Computed values

According to r²SCAN+rVV10, C$_{11}$H$_{12}$N$_4$ (space group P$\bar{1}$, #2) has a pressure coefficient of the band gap dE_g/dP of -128 meV/GPa, a calculated hydrostatic deformation potential of the gap (dE_g/dlnV) of 1.43 eV, a calculated volume deformation potential of the minimum direct band gap of 1.31 eV and a hydrostatic bulk modulus of 11.2 GPa. At the r2SCAN level, rhombohedral calcium tin nitride CaSnN2 (space group No. 166) shows a pressure coefficient of the band gap dE_g/dP of 55.4 meV/GPa, a calculated hydrostatic deformation potential of the gap (dE_g/dlnV) of -8.76 eV, a calculated volume deformation potential of the minimum direct band gap of -8.76 eV and a hydrostatic bulk modulus of 158 GPa. According to r²SCAN+rVV10, triniobium octachloride (Nb$_3$Cl$_8$) (space group P$\bar{3}$m1, #164) has a pressure coefficient of the band gap dE_g/dP of -12.7 meV/GPa, a calculated hydrostatic deformation potential of the gap (dE_g/dlnV) of 0.35 eV, a calculated volume deformation potential of the minimum direct band gap of 0.25 eV, a fractional change in magnetic moment per fractional change in volume of 0.15 and a hydrostatic bulk modulus of 27.7 GPa. At the r²SCAN+U level, FeCrV$_2$O$_8$ (space group C2/m, #12) shows a pressure coefficient of the band gap dE_g/dP of -10.9 meV/GPa, a calculated hydrostatic deformation potential of the gap (dE_g/dlnV) of 1.69 eV, a calculated volume deformation potential of the minimum direct band gap of 1.74 eV, a fractional change in magnetic moment per fractional change in volume of 0.15 and a hydrostatic bulk modulus of 155 GPa. According to r2SCAN, cesium lithium molybdate (CsLiMoO$_4$) (space group F$\bar{4}$3m, #216) has a pressure coefficient of the band gap dE_g/dP of 20.4 meV/GPa, a calculated hydrostatic deformation potential of the gap (dE_g/dlnV) of -0.75 eV, a calculated volume deformation potential of the minimum direct band gap of -0.75 eV and a hydrostatic bulk modulus of 36.6 GPa. According to r2SCAN, magnesium orthosilicate (Mg$_2$SiO$_4$) (space group I$\bar{4}$2d, #122) has a pressure coefficient of the band gap dE_g/dP of 183 meV/GPa, a calculated hydrostatic deformation potential of the gap (dE_g/dlnV) of -10.6 eV, a calculated volume deformation potential of the minimum direct band gap of -12.6 eV and a hydrostatic bulk modulus of 57.9 GPa. In the lab, Mg2SiO4 (α, olivine, Pnma) shows a bulk modulus of 128.6 GPa (ultrasonic). According to r²SCAN+rVV10, VSbO2F6 (space group P-1) has a pressure coefficient of the band gap dE_g/dP of -95.8 meV/GPa, a calculated hydrostatic deformation potential of the gap (dE_g/dlnV) of 1.54 eV, a calculated volume deformation potential of the minimum direct band gap of 1.37 eV and a hydrostatic bulk modulus of 16.1 GPa. According to r2SCAN, Ba$_4$HfO$_6$ (space group R$\bar{3}$c, #167) has a pressure coefficient of the band gap dE_g/dP of 20.5 meV/GPa, a calculated hydrostatic deformation potential of the gap (dE_g/dlnV) of -1.70 eV, a calculated volume deformation potential of the minimum direct band gap of -1.70 eV and a hydrostatic bulk modulus of 83.2 GPa. According to r2SCAN, Na2LiAlP2 (space group Cmce) has a pressure coefficient of the band gap dE_g/dP of 7.7 meV/GPa, a calculated hydrostatic deformation potential of the gap (dE_g/dlnV) of -0.34 eV, a calculated volume deformation potential of the minimum direct band gap of -0.31 eV and a hydrostatic bulk modulus of 43.6 GPa. According to r²SCAN+rVV10, Cs$_2$LiScCl$_6$ (space group R$\bar{3}$m, #166) has a pressure coefficient of the band gap dE_g/dP of 8.9 meV/GPa, a calculated hydrostatic deformation potential of the gap (dE_g/dlnV) of -0.22 eV, a calculated volume deformation potential of the minimum direct band gap of -0.22 eV and a hydrostatic bulk modulus of 24.2 GPa. According to r2SCAN, Hf3Pt4Sb4 (space group I-42m) has a pressure coefficient of the band gap dE_g/dP of 21.9 meV/GPa, a calculated hydrostatic deformation potential of the gap (dE_g/dlnV) of -2.80 eV, a calculated volume deformation potential of the minimum direct band gap of -5.21 eV and a hydrostatic bulk modulus of 128 GPa. At the r²SCAN+U level, Na$_4$FeO$_3$ (space group Cc, #9) shows a pressure coefficient of the band gap dE_g/dP of 42.4 meV/GPa, a calculated hydrostatic deformation potential of the gap (dE_g/dlnV) of -2.13 eV, a calculated volume deformation potential of the minimum direct band gap of -2.15 eV, a fractional change in magnetic moment per fractional change in volume of 0.05 and a hydrostatic bulk modulus of 50.3 GPa. At the r²SCAN+U level, Y$_2$NiPtO$_6$ (space group P2$_1$/c, #14) shows a pressure coefficient of the band gap dE_g/dP of 3.3 meV/GPa, a calculated hydrostatic deformation potential of the gap (dE_g/dlnV) of -0.61 eV, a calculated volume deformation potential of the minimum direct band gap of -2.43 eV, a fractional change in magnetic moment per fractional change in volume of -0.01 and a hydrostatic bulk modulus of 188 GPa. At the r²SCAN+U level, Cs2KV3F12 (space group P-1) shows a pressure coefficient of the band gap dE_g/dP of -40.8 meV/GPa, a calculated hydrostatic deformation potential of the gap (dE_g/dlnV) of 1.21 eV, a calculated volume deformation potential of the minimum direct band gap of 1.20 eV, a fractional change in magnetic moment per fractional change in volume of 0.01 and a hydrostatic bulk modulus of 29.7 GPa. At the r2SCAN level, NaCu(SO4)F (space group C2/c) shows a pressure coefficient of the band gap dE_g/dP of -34.7 meV/GPa, a calculated hydrostatic deformation potential of the gap (dE_g/dlnV) of 1.78 eV, a fractional change in magnetic moment per fractional change in volume of 0.06 and a hydrostatic bulk modulus of 51.4 GPa. According to r²SCAN+rVV10, C$_{12}$H$_{23}$NO$_6$ (space group P1, #1) has a pressure coefficient of the band gap dE_g/dP of -55.6 meV/GPa, a calculated hydrostatic deformation potential of the gap (dE_g/dlnV) of 0.68 eV, a calculated volume deformation potential of the minimum direct band gap of 0.46 eV and a hydrostatic bulk modulus of 12.2 GPa.